DFT results

Within r²SCAN, Rb2H2S [C2/c] is found to have a mean distance from the S site to its 10 nearest neighbours of 3.377 Å.